DFT results

| Formula | Space group | System | Functional | Remark | Result |
|---|---|---|---|---|---|
| Ta4AgPd5 | Cmmm | - | GGA-PBEsol | - | lowest optical phonon at the zone centre (negative if imaginary) 75.88 cm⁻¹ |
| Pb2GeSi7 | R3m | - | GGA-PBEsol | - | lowest optical phonon at the zone centre (negative if imaginary) 30.43 cm⁻¹ |
| Ti2Pd2Cu2InAl | P-4m2 | - | PET-OMat-S (machine-learned potential) | - | lowest optical phonon at the zone centre (negative if imaginary) 40.53 cm⁻¹ |
| BaCaIr2Ge6 | Amm2 | - | MACE-MPA-0 (machine-learned potential) | - | lowest optical phonon at the zone centre (negative if imaginary) 74.29 cm⁻¹ |
| MgCa3O4 | P-43m | - | MACE-MPA-0 (machine-learned potential) | - | lowest optical phonon at the zone centre (negative if imaginary) 164.0 cm⁻¹ |
| L12 Pt3Al | - | - | MEAM (force field) | - | lowest optical phonon at the zone centre (negative if imaginary) 128.8 cm⁻¹ |
| Zr2VFe3 | R-3m | under an applied pressure of 16 GPa | r²SCAN | doubtful | lowest optical phonon at the zone centre (negative if imaginary) 172.8 cm⁻¹ |
| Ga4AlP4Sb | Imm2 | ε_biax = -2% in the (001) plane | r²SCAN | - | lowest optical phonon at the zone centre (negative if imaginary) 64.80 cm⁻¹ |
| Ru2AlP | P4/mmm | - | rev-vdW-DF2 | - | lowest optical phonon at the zone centre (negative if imaginary) 117.8 cm⁻¹ |
| Zr6AgIn | Pm-3 | - | HSE | - | lowest optical phonon at the zone centre (negative if imaginary) 97.52 cm⁻¹ |
| BaRh2Sn2 | I4/mmm | - | HSE | - | lowest optical phonon at the zone centre (negative if imaginary) 89.25 cm⁻¹ |
| Ta3In | Pm-3n | - | GGA-PBEsol | - | lowest optical phonon at the zone centre (negative if imaginary) 58.24 cm⁻¹ |
| GaPSiTe | P3m1 | - | rev-vdW-DF2 | - | lowest optical phonon at the zone centre (negative if imaginary) 70.70 cm⁻¹ |
| HfTiN2S | I4mm | ε_biax = -1% in the (001) plane | LC-ωPBE+SOC | - | lowest optical phonon at the zone centre (negative if imaginary) 43.73 cm⁻¹ |
| CaRhNiSn2 | I-4m2 | - | SevenNet-l3i5 (machine-learned potential) | - | lowest optical phonon at the zone centre (negative if imaginary) 18.77 cm⁻¹ |
| Ta3Mo3Ge2Si | P-62m | - | GGA-PBEsol | - | lowest optical phonon at the zone centre (negative if imaginary) 85.94 cm⁻¹; resistivity from phonons at 300 K (in the basal plane) 83.71 μΩ cm; resistivity from phonons at 300 K (along c) 33.80 μΩ cm; electron-phonon coupling constant λ 0.317; electrons' mean free path at 300 K 4.899 nm |
| Ca3STe2 | I4/mmm | - | GGA-PBEsol | - | lowest optical phonon at the zone centre (negative if imaginary) 51.71 cm⁻¹; mean electronic relative permittivity 6.435; mean lattice thermal conductivity at 300 K 4.228 W/(m K); lattice thermal conductivity across the c axis at 300 K 5.013 W/(m K); mean lattice thermal conductivity at 300 K with a single isotope of each element 4.356 W/(m K); long-wavelength refractive index (mean over directions) 2.537 |
| MgLuZn | P-62m | - | GGA-PBEsol | - | lowest optical phonon at the zone centre (negative if imaginary) 73.81 cm⁻¹ |
| Sc2RuIr | P4/mmm | - | GGA-PBEsol | - | lowest optical phonon at the zone centre (negative if imaginary) 131.9 cm⁻¹; resistivity from phonons at 300 K (in the basal plane) 4.016 μΩ cm; resistivity from phonons at 300 K (along c) 3.596 μΩ cm; electron-phonon coupling constant λ 0.131; electrons' mean free path at 300 K 28.09 nm |
| ordered LiCl0.5I0.5 | I-42d | ε_biax = -3% in the (001) plane | r²SCAN | - | lowest optical phonon at the zone centre (negative if imaginary) 56.22 cm⁻¹; mean electronic relative permittivity 2.846; long-wavelength refractive index (mean over directions) 1.687; birefringence (extraordinary less ordinary index) 0.012 |
| Ga2AlPSb2 | P3m1 | - | r²SCAN | - | lowest optical phonon at the zone centre (negative if imaginary) 44.31 cm⁻¹; mean lattice thermal conductivity at 300 K 22.66 W/(m K); lattice thermal conductivity across the c axis at 300 K 24.36 W/(m K); lattice thermal conductivity along the c axis at 300 K 19.25 W/(m K); mean lattice thermal conductivity at 300 K with a single isotope of each element 23.08 W/(m K) |
| ordered Sc0.5Al0.5N | P4/mmm | ε_biax = -0.8% in the (001) plane | GGA-PBEsol | - | lowest optical phonon at the zone centre (negative if imaginary) 151.3 cm⁻¹ |
| Nb2PdSi2 | Immm | uniaxial [100] strain of +1.5% | r²SCAN | - | lowest optical phonon at the zone centre (negative if imaginary) 113.2 cm⁻¹ |
| Ni2Ag2SnSb | P4mm | - | r²SCAN | - | lowest optical phonon at the zone centre (negative if imaginary) 65.83 cm⁻¹ |
| ordered In0.75Al0.25N | Pm | - | MACE-MPA-0 (machine-learned potential) | - | lowest optical phonon at the zone centre (negative if imaginary) 85.79 cm⁻¹ |
| Al5PAs2Sb2 | Imm2 | - | PET-OMat-S (machine-learned potential) | - | lowest optical phonon at the zone centre (negative if imaginary) 60.57 cm⁻¹ |
| digold trioxide | Fdd2 | - | GGA-PBEsol | - | lowest optical phonon at the zone centre (negative if imaginary) 89.17 cm⁻¹; mean lattice thermal conductivity at 300 K 33.06 W/(m K); mean lattice thermal conductivity at 300 K with a single isotope of each element 33.08 W/(m K) |
| BaGa2As2 | R-3m | - | GGA-PBEsol | - | lowest optical phonon at the zone centre (negative if imaginary) 64.16 cm⁻¹ |
| cubic calcium metasilicate perovskite | Pm-3m | - | rigid-ion Morse (force field) | - | lowest optical phonon at the zone centre (negative if imaginary) 240.8 cm⁻¹ |
| HfSn2S4Se2 | Cm | ε_biax = -1.2% in the (001) plane | r²SCAN+D3(BJ) | - | lowest optical phonon at the zone centre (negative if imaginary) 43.08 cm⁻¹ |
| hexagonal WC | P-6m2 | +3% biaxial strain in the (11-20) plane, other dimensions held | HSE | - | lowest optical phonon at the zone centre (negative if imaginary) 483.7 cm⁻¹ |
| Sr2ZnO3 | Pnma | - | r²SCAN | - | lowest optical phonon at the zone centre (negative if imaginary) 57.37 cm⁻¹; mean electronic relative permittivity 3.774; long-wavelength refractive index (mean over directions) 1.943 |